Simulation summary

Calculations on an O atom (neighbours Ga at 1.82 Å (which has 4 O), Zn at 1.99 Å (4 O), In at 2.06 Å (5 O)) in amorphous oxide with a metal composition of In:Ga:Zn = 2:1:2 (pristine structure from quench run 1) with r²SCAN ΔSCF (remark: not checked against measurements; a learned potential made the glass) yield an O 1s core-level binding energy shift relative to the O average in the defect-free film of -0.11 eV.
Calculations on the aqueous cleavage of the Si-C bond of Si(OH)3-CH2SiH3 (a cluster model of SiC or SiCO) by two HF (associative route in 1 M pre-associated etchant with 3 extra explicit solvent waters) with PBE0-D3(BJ)/SMD//B3LYP-D4 (remark: this method missed its lab check; the change with temperature is unreliable) yield a log10 of the reaction rate per bond in 1/s from the Eyring equation at 80 °C with the preassociated etchant complex at 1 M of -13.0.
Calculations on an O atom (bonded to 1 In and 2 Ga; 2.04 Å from the defect) at interstitial H (charge -1; as a hydroxyl; nearest metals Ga at 2.5 Å, In at 2.7 Å, Ga at 3.2 Å, In at 3.2 Å and Ga at 3.5 Å) in amorphous oxide with a metal composition of In:Ga:Zn = 2:2:1 with r2SCAN (remark: not checked against measurements; a learned potential made the glass; it may ionize in a larger cell; metals trap two of the electrons, and in HSE06 such forms are almost never as stable as charge +1; includes a lasting rearrangement of the glass; without the cell's charged background, about 0.2 eV higher per unit of positive charge; with the core hole its sign may differ) yield an O 1s binding energy shift in the initial-state approximation, relative to the O mean in the pristine film of -0.35 eV and an O 1s binding energy shift in the initial-state approximation, relative to the same atom without the defect of -0.57 eV.
With rev-vdW-DF2, we obtain for CH3CH(CH3)CHC(CH3)CH3(ads) → CH3C(CH3)CHC(CH3)CH3(ads) + H(ads) on the Ru(0001) surface (remark: not checked against measurements) a reaction energy at infinite separation of the adsorbed species of -0.55 eV.
With r²SCAN + one-dimensional multiphonon theory with HSE06 coupling, we obtain for the (H_i–F_i) defect complex in low quartz (silica) (total magnetic moment 1 μB for q = +1 and 0 μB for q = 0, metastable configuration at q = 0) (remark: one charge would lose its carrier to a band; from an extrapolated curve; such values missed their lab check badly, and real capture can be far faster) a direct nonradiative multiphonon hole capture cross section at T = 300 K, initial charge state 0 of 1e-21 cm².
Calculations on the Si3H8* ⟶ SiH3SiH2* + SiH3* dissociation on the mixed Ru/Si-terminated (110) facet of RuSi (CsCl type) with rev-vdW-DF2 (remark: this method missed its lab check; an adsorbate has partly split; the barrier may be too low, as DFT didn't follow the whole path; it probably has a faster way to split) yield an intrinsic activation energy of the surface step, from the adsorbed reactant of 1.17 eV.
Calculations on CH2CCCHCHCH(ads) → CH2CCCHCHC(ads) + H(ads) on the Rh(211) surface with rev-vdW-DF2 (remark: not checked against measurements) yield a reaction energy at infinite separation of the adsorbed species of -0.32 eV.
Calculations on an isolated neutral Li–Te atom pair (head-on impact, CM-frame energies, lowest electronic state obtained) with scalar-relativistic MP2 (remark: not checked against measurements) yield a minimum internuclear distance at a collision energy of 1 eV of 1.716 Å, a minimum internuclear distance at a collision energy of 3 eV of 1.580 Å, a minimum internuclear distance at a collision energy of 10 eV of 1.332 Å, a minimum internuclear distance at a collision energy of 30 eV of 1.045 Å, a minimum internuclear distance at a collision energy of 100 eV of 0.765 Å and a minimum internuclear distance at a collision energy of 300 eV of 0.542 Å.
Calculations on the gas-phase dissociative ionization e⁻ + Ti(SiCl3)Cl3 → TiCl3⁺ + SiCl3 + 2 e⁻ with ωB97M-V//ωB97X-D3(BJ) (remark: not checked against measurements) yield a 0 K thermochemical limit for the reaction of 10.83 eV.
Calculations on scission of surface-bound CHNCH into surface-bound HCN and CH on the Al/Co termination of CoAl(110) with RPBE//rev-vdW-DF2 yield an intrinsic activation energy of the surface step, from the adsorbed reactant of 0.40 eV.
With r2SCAN, we obtain for Si_In in cubic indium oxide (In site with S6 symmetry, charge state +1) an on-site force constant of Si along the softest direction of 16.1 eV/Å², a middle eigenvalue of the on-site force-constant matrix of Si of 19.1 eV/Å² and a largest eigenvalue of the on-site force-constant matrix of Si of 19.1 eV/Å².
With PBE0-D3(BJ)/SMD//B3LYP-D4, we obtain for Si–O bond hydrolysis of Si(OH)3-OH in water (neat H₂O, associative path, 3 added explicit H₂O) (remark: this method missed its lab check; the change with temperature is unreliable) a log10 k (Eyring, per bond, k in s⁻¹, 80 °C, pure water) of -1.7 and a log10 k (Eyring, per bond, k in s⁻¹, 160 °C, pure water) of -0.8.
Calculations on an antiparallel bilayer of PtS2 in AbC AcB stacking (under a vertical pressure of 4 GPa, sites lettered from the bottom, anions in capitals) with rev-vdW-DF2 (remark: not checked against measurements; sensitive to the choice of valence shells) yield an interlayer distance between facing atomic planes of 2.448 Å.
Calculations on the aqueous cleavage of the Sn-O bond of Sn(OH)3-OSn(OH)3 (a cluster model of SnO2) by NH2OH (by its O) (3 further explicit waters, etchant at 1 mol/L, a path on which the metal first binds the new group) with r²SCAN-D4/SMD//B3LYP-D4 (remark: this method missed its lab check; no saddle was found, so a constrained structure stands in for it; includes the metal's uptake of water; the metal may hold too few waters; forms with a further bridge, which can be much lower, were left out) yield a Gibbs free energy of the fourth transition state (Sn-O bond cleavage) relative to the separated reactants at 25 °C of -60.2 kJ/mol.
With r²SCAN+rVV10, we obtain for a regular Al-O bond near the interface of amorphous Al2O3 on bixbyite In2O3(001) (2.0 Å into the amorphous Al2O3 from interface 2, total charge 0, reaction: Al-O + H2 → Al-H + H-O) (remark: one path at one site in one model; may include a change elsewhere in the stack; an end point may not be fully relaxed; not checked against measurements) a back-reaction barrier, E_b,rev of 0.56 eV.
Calculations on the bare Ni(111) surface with adsorbed ethanethiol (molecular adsorption, coverage 1.20 nm⁻²) with r²SCAN+rVV10 (remark: this method missed its lab check; at best metastable, as a reacted form is lower in r2SCAN+rVV10) yield an E_ad (negative values indicate attraction to the surface) of -1.43 eV.
With PBEsol on r²SCAN+rVV10 geometries, we obtain for the rutile phase of TiO2 ((111) film at -3% biaxial strain, space group Cm, the ideal rutile cell's axes a ≤ b) (remark: this method missed its lab check) an electronic dielectric constant along a of 7.54, an electronic dielectric constant ε_∞ along b of 7.54 and a high-frequency dielectric constant along c of 8.64.
With r2SCAN, we obtain for the Al vacancy on Al-terminated D023 Al3Zr(112) (bulk-truncated surface, most stable termination) (remark: not checked against measurements; may include the magnetism of the slab's underside) a ν_0 along [-110] from the Vineyard formula of 5.7 THz and a magnitude of the imaginary frequency at the saddle point, along [-110] of 2.0 THz.
With CCSD(T)//ωB97X-D3(BJ), we obtain for the gas-phase dissociation SiCl(OH)3 → Si(OH)3 + Cl (remark: not checked against measurements) a BDE(0 K) of 5.09 eV.
With ωB97M-V//ωB97X-D3(BJ), we obtain for the Si(CF3)F⁻ + F dissociation channel of isolated Si(CF3)F2⁻ (remark: not checked against measurements) an energy of dissociation at 0 K of 6.38 eV.
Calculations on the second transition state in the aqueous cleavage of the Si-O bond of Si(OH)3-OH by H2SO4 (3 further explicit waters, etchant at 1 mol/L, its parts already together, associative path; at this point: Si-O breaks) with ωB97M-V/SMD//B3LYP-D4 yield a bond order (Wiberg) of the Si–O linkage to the departing fragment of 0.16, a partial charge on the central Si from IAO population analysis of 1.91 e and an intrinsic atomic orbital (IAO) charge of the departing oxygen of -0.75 e.
With r2SCAN, we obtain for the (110) surface of CaF2 (calcium fluoride) [Fm-3m] (fluorite-type structure, 15.4 Å slab, with a stepped cut in a cell of 3.84 × 10.87 Å, for the F atom 1.86 Å below the outermost atom) a q_Bader of -0.85 e and a minimum F-Ca distance of 2.294 Å.
With ωB97X-D3(BJ), we obtain for gaseous HfCl3(OtBu)⁺ (doublet, cation of: (tert-butoxo)trichlorohafnium) a central atom–ligand distance d(Hf–Cl) of 2.294 Å, a Hf–O distance of 2.031 Å, a narrowest Cl–Hf–Cl angle of 112 °, a max. bond angle Cl-Hf-Cl of 114 °, a θ_min(Cl–Hf–O) of 102 ° and a maximum Cl–Hf–O valence angle of 109 °.
Calculations on EtNH2 adsorbed on amorphous Al2O3 with 7.2 OH per nm² (coverage 0.90 per nm², intact) with HSE06-D3//r²SCAN+rVV10 (remark: not checked against measurements; one small patch, and a learned potential made the glass; the surface is metastable, as it has a lower form) yield an E_ad (negative values indicate attraction to the surface) of -1.44 eV.